Calculated properties

We ran HSE06 on Ba₂BiH in P4/nmm and found that its calculated E_g is 1.13 eV.

When Ca₂HgZnS₄ in I-42m is calculated with HSE06, the calculated E_g is 2.56 eV.

We ran HSE06 on HgSiN₂ in Pna2₁ and found that its calculated E_g is 1.63 eV.

We ran HSE06 on GaCrO₃ in C2/m and found that its calculated E_g is 4.55 eV.

We ran HSE06 on MgFe₂PdO₆ in R3 and found that its calculated E_g is 2.36 eV.

We ran HSE06 on TiO(SO4) in Pna21 and found that its calculated E_g is 4.21 eV.

We ran r2SCAN on Ti₆Ir₇Ga₁₆ in Fm-3m and found that its calculated E_g is 0.00 eV.

When Sc₇Au₂Te₂ in Imm2 is calculated with r2SCAN, the calculated E_g is 0.00 eV.